Calculations on the (112̄0) surface of CoPt₂Pd (R3̄m, No. 166) (4.1 Å slab) with HSE12 yield a work function of 4.62 eV.

With HISS, we obtain for a neutral selenium monovacancy (V(Se)) (site 1 of 4) in a sheet of Sn₃GeS₄Se₄ (cell size N_atoms = 36) an ionization potential (IP) of 6.37 eV.

With HSE06, we obtain for Ge substituting for Al (site 1 of 5) in Ti3Ru8Al5 (I4mm) (1 in 10) a substitutional energy of -0.04 eV.

With r2SCAN+rVV10, we obtain for the (10-11) surface of Ni2Se3 (R-3c) (10.0 Å film) an electronic DOS in a window of about ±0.2 eV centered on the Fermi energy of 0.547 states/eV per atom.

Calculations on a (010) film of MgZrNi2 (about 10 Å thick (on the ordered crystal's own axes), with Zn for the outermost Mg) with LDA yield a work function of 4.05 eV.

With r2SCAN+D4, we obtain for the (112̄0) surface of Mg₂Cd₃S₃Se₂ (R3m, No. 160) (8.3 Å slab) a surface formation energy of 0.54 J/m².

With HSE12s, we obtain for the (010) surface of Mg₃Pd₃Ga₂ (Cmcm, No. 63) (9.9 Å slab) a calculated band-gap energy of 0.00 eV.

Calculations on the (100) surface of Mg3ZnO4 (P4/nmm) (7.5 Å film) with vdW-DF3-opt2 (remark: doubtful: it includes the strain energy of another functional's geometry) yield a surface formation energy of 2.23 J/m².

With mTASK, we obtain for the (100) surface of CaAl₂Se₄ (I422, No. 97) (3.7 Å slab) a conduction band minimum below the vacuum level of 1.26 eV.

With SG4, we obtain for Nb₂S (C2/m, No. 12) an electronic DOS in a window of about ±0.4 eV centered on the Fermi energy of 0.591 states/eV per atom.

With vdW-DF2, we obtain for carbon substituting for nitrogen (C(N)) (next to 4 Ti) in ZrTi₂N₂O₃ (C2/m, No. 12) (site fraction 1/12) a total spin moment m_s of the cell of 0.999 μB and a largest on-site spin moment of 0.297 μB.

Calculations on the (010) surface of lapieite (CuNiSbS₃) (11.1 Å slab) with HISS yield a conduction band minimum below the vacuum level of 4.49 eV.

With v2-sregTM, we obtain for the (100) surface of SrAg₄ (I4/mmm, No. 139) (6.4 Å slab) (remark: doubtful) an electronic DOS in a window of about ±0.2 eV centered on the Fermi energy of 0.384 states/eV per atom.

With HISS, we obtain for a neutral Ba vacancy in LiBaSb (P63/mmc) (24-atom cell) a calculated gap between the highest occupied and lowest unoccupied levels of 0.000 eV.

With GGA-PBEsol, we obtain for Mn6Ga5Al (Cmmm) a speed of sound (longitudinal, polycrystalline) of 5.793 km/s, a S-wave velocity of the polycrystalline material of 3.215 km/s and a Debye temperature from elastic wave velocities of 456.3 K.

With HSE06+D3(BJ), we obtain for a neutral Te interstitial in HfZr3Se6Te2 (P3m1) (36-atom cell) an electronic DOS in a window of about ±0.4 eV centered on the Fermi energy of 0.211 states/eV per atom.

With r²SCAN, we obtain for Au substituting for Pd (3-fold site) in Sr2Pd4As3 (I-4m2) (1 in 20) an electronic DOS in a window of about ±0.4 eV centered on the Fermi energy of 0.374 states/eV per atom.

With HSE06, we obtain for a slab model of the (101) surface of Sr₂Sb₂Te (thickness ≈ 12 Å, indices referred to the ordered cell, Bi substituted for the outermost Sb) a conduction band minimum below the vacuum level of 2.23 eV.

With GGA-PBEsol, we obtain for the (010) surface of IrB (Pnma, No. 62) (5.7 Å slab) a work function of 5.15 eV.

With r²SCAN, we obtain for Pb substituting for Hf in Hf6Zr2N (Fm-3m) (1 in 24) an electronic DOS in a window of about ±0.4 eV centered on the Fermi energy of 0.997 states/eV per atom.

With GGA-PBEsol, we obtain for a neutral fluorine monovacancy (V(F)) in NaSrGaF₆ (P312, No. 149) (cell size N_atoms = 27) a total spin moment m_s of the cell of 1 μB and a largest on-site spin moment of 0.146 μB.

Calculations on silver substituting for titanium (Ag(Ti)) (site 1 of 2) in D024 TiPt₃ (P6₃/mmc, No. 194) (site fraction 1/8) with HSE06 (remark: doubtful: it includes the strain energy of another functional's geometry) yield a substitutional energy of 4.63 eV.

Calculations on the neutral iridium self-interstitial (Irᵢ) in La₂Ir₄AsP₃ (P4̄m2, No. 115) (cell size N_atoms = 30) with HSE06 yield an electronic DOS in a window of about ±0.4 eV centered on the Fermi energy of 0.287 states/eV per atom.

With GGA-PBEsol, we obtain for neutral zinc on the magnesium site (Zn(Mg)) in Sr₅MgZn₂ (Fmmm, No. 69) (cell size N_atoms = 32) an electronic DOS in a window of about ±0.4 eV centered on the Fermi energy of 1.125 states/eV per atom.

Calculations on a neutral interstitial hydrogen atom (Hᵢ) in Ge₄Si₃ (I4̄m2, No. 119) (cell size N_atoms = 28) with HSE06 yield a calculated width of the largest electronic gap close to E_F of 0.473 eV and a calculated gap between the highest occupied and lowest unoccupied levels of 0.000 eV.

Calculations on Hg₄Ag₄Pd (I4/mmm, No. 139) with MACE-MPA-0 (machine-learned potential) yield a second-order elastic constant C44 of 13.91 GPa, a highest phonon frequency at q = 0 for the cell used in the calculation of 121.7 cm^-1, an alloy formation enthalpy from the I4/mmm parent compounds Hg₄Ag₅ and Hg₄Pd₅ of -9.650 meV per atom, a Voigt-Reuss-Hill Poisson ratio ν_VRH of 0.415, a speed of sound (longitudinal, polycrystalline) of 2.588 km/s and a S-wave velocity of the polycrystalline material of 0.986 km/s.

Calculations on Mn₅Fe₂Ni₃ (Cmmm, No. 65) with r²SCAN (remark: doubtful: this method may have relaxed the cell to another structure than the given one) yield a net magnetization of 2.67 Bohr magnetons per atom.

With HSE06, we obtain for the (100) surface of LaCo₂Ga₅ (Immm, No. 71) (4.0 Å slab) a work function of 3.79 eV.

Calculations on Nb substituting for Mg in wurtzite MgTe (P63mc) (1 in 24) with WC yield a total spin moment m_s of the cell of 3 μB and a largest on-site spin moment of 2.341 μB.

With HSE06, we obtain for the (100) surface of Sn₂Te₅ (C2/m, No. 12) (17.5 Å slab) an ionization potential (IP) of 4.95 eV.

With GGA-PBEsol, we obtain for Y₂TaNbN₄O₂ (C2, No. 5) an average electron effective mass of 0.40 m_0.

With rVV10, we obtain for CoPdPt₂Se₆ (R3̄, No. 148) (remark: doubtful: it includes the strain energy of another functional's geometry) a formation energy from the elements of -0.22 eV atom⁻¹.